Calculated properties

| crystal | system | theory | smallest bond length d(Pt–Pt) [Å] | longest Pt–Pt bond [Å] | Pt–O bond length to the adsorbate [Å] |
|---|---|---|---|---|---|
| bare Pt(111) | surface Pt atom (bonded to 9 Pt, and to O of the adsorbate; level with the adsorbate-free surface's top heavy atom) beside intact adsorbed acetylacetone (enol), coverage 0.94 per nm² | r²SCAN+rVV10 | 2.72 | 2.97 | 2.09 |